Ga2Al2Te2SeS, two-dimensional (2D) nanosheet; SevenNet-l3i5 (machine-learned potential); mixing energy relative to isostructural Ga4Te2SeS and Al4Te2SeS sheets -14.61 meV atom⁻¹
GaAl3Te2SeS, two-dimensional (2D) nanosheet; PBE+D3 (remark: doubtful: it includes the strain energy of another functional's geometry); mixing energy relative to isostructural Ga4Te2SeS and Al4Te2SeS sheets -12.39 meV atom⁻¹